{"formula": "orthorhombic FeCoPt2", "sg": "Cmmm, orthorhombic", "case": "substitutional Ru on the Fe site, site fraction 1/8", "xc": "PBEsol", "energy of substitution [eV]": 0.85}
{"formula": "monoclinic Cu2HgGeS3Se", "sg": "Cm, monoclinic", "case": "substitutional I on the Se site, site fraction 1/4", "xc": "r2SCAN+SOC", "remark": "doubtful: it includes the strain energy of another functional's geometry", "energy of substitution [eV]": 1.20}
{"formula": "monoclinic Cs2TaBr2I4", "sg": "C2/m, monoclinic", "case": "substitutional Rb on the Cs site, site fraction 1/8", "xc": "WC", "remark": "doubtful: it includes the strain energy of another functional's geometry", "energy of substitution [eV]": 0.34}
{"formula": "InGa2PAs2", "sg": "Cm", "case": "S substituting for As (next to 3 Ga and 1 In), 1 in 12", "xc": "PET-OMAD-S+D3(BJ) (machine-learned potential)", "energy of substitution [eV]": -0.71}
{"formula": "trigonal Mg2SiO4", "sg": "P-3m1, trigonal", "case": "substitutional Zr on the Mg site (site 1 of 2), site fraction 1/8", "xc": "MACE-MPA-0 (machine-learned potential)", "energy of substitution [eV]": 1.22}
{"formula": "monoclinic Y6As5S", "sg": "C2/m, monoclinic", "case": "substitutional Sc on the Y site (site 2 of 2), site fraction 1/18", "xc": "SevenNet-0 (machine-learned potential)", "energy of substitution [eV]": 0.44}
{"formula": "tetragonal CaFePN", "sg": "P4/nmm, tetragonal", "case": "substitutional Cd on the Ca site, site fraction 1/8", "xc": "r2SCAN+SOC", "remark": "doubtful: it includes the strain energy of another functional's geometry", "energy of substitution [eV]": 3.95}
{"formula": "orthorhombic PdSe2", "sg": "Pbca, orthorhombic", "case": "substitutional Ru on the Pd site, site fraction 1/8", "xc": "PET-MAD-S 1.6 (machine-learned potential)", "energy of substitution [eV]": -0.34}
{"formula": "orthorhombic Ca3SiO", "sg": "Imma, orthorhombic", "case": "substitutional Pd on the Ca site (10-fold site), site fraction 1/18", "xc": "PET-OMat-S (machine-learned potential)", "energy of substitution [eV]": 1.05}
{"formula": "monoclinic K2Te5", "sg": "C2/m, monoclinic", "case": "substitutional Sb on the Te site (4-fold site), site fraction 1/20", "xc": "r2SCAN", "energy of substitution [eV]": 0.73}
{"formula": "cubic NiSi2", "sg": "Fm-3m, cubic", "case": "substitutional Na on the Ni site, site fraction 1/8", "xc": "HSE06", "energy of substitution [eV]": 5.05}
{"formula": "trigonal Mg3RhPt2", "sg": "P-3m1, trigonal", "case": "substitutional Ca on the Mg site (next to 4 Pt and 4 Rh), site fraction 1/24", "xc": "r2SCAN+SOC", "remark": "doubtful: it includes the strain energy of another functional's geometry", "energy of substitution [eV]": 0.91}
{"formula": "trigonal Nb2C", "sg": "P-3m1, trigonal", "case": "substitutional Zr on the Nb site, site fraction 1/18", "xc": "PET-OMat-S (machine-learned potential)", "energy of substitution [eV]": -0.07}
{"formula": "3R-CuAlO2", "case": "substitutional Cr on the Al site, site fraction 1/16", "xc": "PBEsol", "energy of substitution [eV]": 2.78}
{"formula": "brownmillerite-type Ca2Al2O5", "case": "substitutional Ge on the Al site (4-fold site), site fraction 1/8", "xc": "N12", "remark": "doubtful: it includes the strain energy of another functional's geometry", "energy of substitution [eV]": 4.97}
{"formula": "orthorhombic Ca2IrPt3Si4", "sg": "C222, orthorhombic", "case": "substitutional Zr on the Ca site, site fraction 1/6", "xc": "PET-OMat-S (machine-learned potential)", "energy of substitution [eV]": 0.26}